We ran PET-OMAD-S+D3(BJ) (machine-learned potential) on chalcopyrite copper aluminum disulfide and found that its formation energy is -0.88 eV/atom.
We ran DFT-PBEsol on molybdenum monoarsenide [P6₃/mmc] and found that its volume is 15.8 Å³/atom.
When Ge₃C [P6₃mc] (+2.25% biaxial strain in the (0001) plane) is calculated with MACE-MPA-0 (machine-learned potential), the volume is 17.4 Å³/atom.
We ran DFT-PBEsol on α-boron oxide [P3₁21] and found that its static dielectric constant is 5.6. Measurements on B2O3 (amorphous) find a static permittivity of 3.2 (trace sodium oxide impurity).
When GeSi₄C [Imm2] is calculated with PET-MAD-S 1.6 (machine-learned potential), the volume is 16.7 Å³/atom.
When B2 CoAl [Pm-3m] is calculated with DFT-PBEsol (remark: without LO-TO splitting), the highest zone-center phonon frequency is 341 cm-1.
When Ge5SnN8 [Pm] (-0.5% biaxial strain in the (100) plane) is calculated with DFT-HSE06, the calculated smallest direct gap is 2.755 eV.
We ran DFT-r2SCAN on LaRh3B2 [P6/mmm] and found that its density of states within about 0.2 eV of the Fermi level is 0.498 states/eV per atom.